DFT results

We ran DFT (r2SCAN) on Sc2Ir6P (Fm-3m, No. 225) and found that its states at the Fermi level is 0.42 per eV per atom.

We ran DFT (r2SCAN) on Sc5Mg (Cm, No. 8) and found that its states at the Fermi level is 0.96 per eV per atom.

When CoPt3 (R-3m, No. 166) is calculated with DFT (r2SCAN), the states at the Fermi level is 0.92 per eV per atom.

We ran DFT (r2SCAN) on La3ScZn4 (P4/mmm, No. 123) and found that its states at the Fermi level is 1.01 per eV per atom.

We ran DFT (r2SCAN) on Ca2NiRhSb2 (Ibam) and found that its states at the Fermi level is 0.56 per eV per atom.

We ran DFT (r2SCAN) on BaPdPtGa (R3m, No. 160) and found that its states at the Fermi level is 0.44 per eV per atom.

We ran DFT (r2SCAN) on Sc2Ir (Fd-3m, No. 227) and found that its states at the Fermi level is 1.08 per eV per atom.

We ran DFT (r2SCAN) on Na2ZnSi (Cmcm, No. 63) and found that its states at the Fermi level is 0.056 per eV per atom.